First-principles data

hydroxylated anatase TiO2(001), with 4.7 terminal OH per nm², surface O atom (bonded to H and 2 Ti; 1.1 Å below the adsorbate-free surface's top heavy atom) beside the adsorbed product of the step O-TiCl3* + H2O → O-TiCl2(OH)* + HCl (earlier: TiCl4 binds at O-H and loses Cl as HCl), coverage 0.78 per nm² / r2SCAN on r2SCAN+rVV10 geometries (remark: the real surface's full reconstruction is left out; the product may have lower forms) / Bader charge of O (ground state): -1.29 e / Bader charge of O (with the core hole, counting its charge): -0.83 e
hexagonal lanthanum oxide [P-3m1, trigonal], Hf–Si complex (Hf_La–Si_La), charge state +2 / r²SCAN / Bader charge of O (one atom 3.8 Å from the defect's centre): -1.39 e / Bader charge of O (one atom 4.4 Å from the defect's centre): -1.38 e / Bader charge of La (mean over 2 atoms 5.0 Å from the defect's centre): 2.10 e
hydroxylated MgO(111), with 13.1 bridging OH per nm², surface O atom (bonded to 2 H and 3 Mg; donating an H bond to Cl, donating an H bond to O; 0.2 Å above the adsorbate-free surface's top heavy atom) beside intact adsorbed BCl3, coverage 1.09 per nm² / r2SCAN on r2SCAN+rVV10 geometries (remark: a bond of the surface opens) / Bader charge of O (ground state): -1.43 e / Bader charge of O (with the core hole, counting its charge): -0.90 e
hydroxylated monoclinic HfO2(-111), with 2.3 terminal OH and 2.3 bridging OH per nm², surface O atom (bonded to 3 Hf, and to W of the adsorbate; 1.2 Å below the adsorbate-free surface's top heavy atom) beside reacted W(NtBu)2(NMe2)2 (turned into C12H31N4OW (with OH from the slab, on Hf and O)), coverage 0.57 per nm² / r2SCAN on r2SCAN+rVV10 geometries (remark: other products may be lower) / Bader charge of O (ground state): -1.35 e / Bader charge of O (with the core hole, counting its charge): -0.83 e
monoclinic zirconia [P21/c, monoclinic], Al–Y complex (Al_Zr–Y_Zr), charge state -2 / r²SCAN / Bader charge of O (one atom 3.0 Å from the defect's centre): -1.36 e / Bader charge of O (one atom 3.1 Å from the defect's centre, the lower in value of 2 sorts there): -1.43 e / Bader charge of O (mean over 2 atoms 3.1 Å from the defect's centre, the higher in value of 2 sorts there): -1.32 e / Bader charge of O (one atom 3.4 Å from the defect's centre): -1.30 e / Bader charge of O (one atom 3.5 Å from the defect's centre): -1.43 e / Bader charge of O (mean over 2 atoms 3.9 Å from the defect's centre): -1.39 e
hydroxylated wurtzite ZnO(0001) surface with 5.6 OH per nm² in bridge sites, surface O atom (bonded to 2 H and Zn; donating 2 H bonds to O; 0.6 Å above the adsorbate-free surface's top heavy atom) beside reacted HCOOH (split into OH (on Zn) and CHO (on O and Zn)), adsorbed at a surface density of 0.92 × 10¹⁴ per cm² / r2SCAN on r2SCAN+rVV10 geometries (remark: the slab has an unscreened polarization field; other products may be lower) / Bader charge of O (ground state): -1.34 e / Bader charge of O (with the core hole, counting its charge): -0.84 e
(101) surface of α-cristobalite SiO2 with a single-silanol density of 4.9 nm⁻², O atom (in BrHOSb; bonded to H and Sb; accepting an H bond from O, donating an H bond to O) of the adsorbed product of the step O-SbBr2* + H2O → O-SbBr(OH)* + HBr (earlier: SbBr3 binds at O-H and loses Br as HBr), adsorbed at a surface density of 0.61 × 10¹⁴ per cm² / r2SCAN on r2SCAN+rVV10 geometries (remark: the product may have lower forms) / Bader charge of O (ground state): -1.28 e
hydroxylated (0001) surface of α-Al2O3 with a bridging OH density of 15.3 nm⁻², surface O atom (bonded to 2 Al, and to Al of the adsorbate; 0.1 Å below the adsorbate-free surface's top heavy atom; one of 2 alike) beside the adsorbed product of the step O-H* + O-AlMe(OiPr)* → (O)2Al(OiPr)* + CH4 (earlier: AlMe2(OiPr) monomer binds at O-H and loses Me as CH4), adsorbed at a surface density of 0.73 × 10¹⁴ per cm² / r2SCAN on r2SCAN+rVV10 geometries (remark: the product may have lower forms) / Bader charge of O (ground state): -1.65 e / Bader charge of O (with the core hole, counting its charge): -0.92 e / range of the initial-state O 1s shifts over the like atoms (highest less lowest): 0.05 eV
HZO [Pc, monoclinic], C–La complex (C_O–La_Zr), -1 charge state, polar o-phase, Hf and Zr ordered on alternate (001) planes, O site with O–Hf = 2.13–2.25 Å (×2) and O–Zr = 2.13–2.26 Å (×2) / r²SCAN / Bader charge of O (mean over 2 atoms 2.4 Å from the defect's centre): -1.33 e / Bader charge of Hf (one atom 2.6 Å from the defect's centre): 2.48 e / Bader charge of Zr (one atom 2.6 Å from the defect's centre): 2.49 e / Bader charge of O (one atom 2.7 Å from the defect's centre): -1.36 e / Bader charge of O (one atom 2.8 Å from the defect's centre, the lower in value of 2 sorts there): -1.31 e / Bader charge of O (one atom 2.8 Å from the defect's centre, the higher in value of 2 sorts there): -1.20 e
amorphous Ta2O5 with a surface OH density of 4.7 nm⁻², O atom (bonded to H and C, and to Ta of the surface) of intact adsorbed EtOH, adsorbed at a surface density of 0.79 × 10¹⁴ per cm² / r2SCAN on r2SCAN+rVV10 geometries (remark: one small patch, and a learned potential made the glass; the surface is metastable, as it has a lower form) / Bader charge of O (ground state): -1.20 e / Bader charge of O (with the core hole, counting its charge): -0.74 e / adsorbate's gain of Bader electrons with the core hole (which overstates the charge transfer): 0.18
platinum dialuminide [Fm-3m, cubic], O interstitial defect (O_i), ground-state interstitial configuration, 3 Al nearest neighbours of O, Pt host atoms displaced from ideal positions / r²SCAN / Bader charge of O: -1.76 e / Bader volume of O: 16.4 Å³
rhombohedral lanthanum aluminate [R-3c, rhombohedral], Sb at the Al position (Sb_Al), charge 0, atom: O with 1 Al at 1.80 Å, 1 Sb at 2.18 Å and 4 La at 2.37 to 3.22 Å, 2.2 Å from the defect / r²SCAN / Bader charge of O (ground state): -1.46 e / change in the Bader charge of O (from the perfect crystal): 0.09 e
bare Cu(100) surface, O atom (bonded to O, and to 2 Cu of the surface; one of 2 alike) of intact adsorbed O3, adsorbed at a surface density of 0.99 × 10¹⁴ per cm² / r2SCAN on r2SCAN+rVV10 geometries (remark: at best metastable, as a reacted form is lower) / Bader charge of O (ground state): -0.56 e / Bader charge of O (with the core hole, counting its charge): -0.39 e / adsorbate's gain of Bader electrons with the core hole (which overstates the charge transfer): 0.70
monoclinic HfO2(010) film contacted on both sides by Pt(111), O atom (bonded to 4 Hf at 2.14 to 2.25 Å; 3.6 Å from the defect's centre; 4.2 Å into the monoclinic HfO2(010) from the electrode's outer plane) at F on O's site (2.4 Å into the monoclinic HfO2(010) from the electrode's outer plane) in a stack / r²SCAN (remark: one small model of the interface) / Bader charge of O (ground state): -1.35 e / gain of electrons on the atom with a core hole (in the bands within about 1 eV of the Fermi level): 0.00
clean β-Ga2O3(010) surface, surface O atom (bonded to 3 Ga; 0.1 Å above the adsorbate-free surface's top heavy atom) beside reacted TaCl5 (split into Cl4Ta (on Ga and O) and Cl (on Ga)), adsorbed at a surface density of 0.73 × 10¹⁴ per cm² / r2SCAN on r2SCAN+rVV10 geometries (remark: the surface is metastable, as it has a lower form; other products may be lower) / Bader charge of O (ground state): -1.25 e / Bader charge of O (with the core hole, counting its charge): -0.77 e
cubic yttrium oxide, Al–vacancy complex (Al_Y–V_Y), defect charge -3, sites: Y (6 × O at 2.28 Å) and Y (6 × O at 2.25–2.33 Å) / r²SCAN / Bader charge of O (mean over 2 atoms 1.6 Å from the defect's centre): -1.54 e / Bader charge of Y (one atom 2.8 Å from the defect's centre): 2.20 e / Bader charge of O (one atom 2.9 Å from the defect's centre): -1.55 e / Bader charge of Y (one atom 3.0 Å from the defect's centre): 2.20 e / Bader charge of O (one atom 3.0 Å from the defect's centre): -1.43 e / Bader charge of O (one atom 3.2 Å from the defect's centre): -1.42 e
clean (10-10) surface of GaN, O atom (in C5HF6O2; bonded to C, and to Ga of the surface; O-C 1.38 Å, O-surface Ga 1.89 Å) of reacted hexafluoroacetylacetone (enol) (split into C5HF6O2 (on Ga and N) and H (on N)), adsorbed at a surface density of 1.01 × 10¹⁴ per cm² / r2SCAN on r2SCAN+rVV10 geometries (remark: other products may be lower) / Bader charge of O (ground state): -1.23 e / Bader charge of O (with the core hole, counting its charge): -0.72 e / adsorbate's gain of Bader electrons with the core hole (which overstates the charge transfer): 0.35
(100)-oriented Si0.5Ge0.5 in the 2×1 dimer reconstruction with one chemisorbed Cl at every dimer atom, O atom (in O3Ru; bonded to Ru, and to 2 Si of the surface) of reacted RuO4 (split into O2Ru (on Ge and Si), O (on Ge and Si) and O (on Si)), adsorbed at a surface density of 0.82 × 10¹⁴ per cm² / r2SCAN on r2SCAN+rVV10 geometries (remark: one random arrangement of the alloy; other products may be lower) / Bader charge of O (ground state): -1.59 e / Bader charge of O (with the core hole, counting its charge): -0.98 e / adsorbate's gain of Bader electrons with the core hole (which overstates the charge transfer): 0.35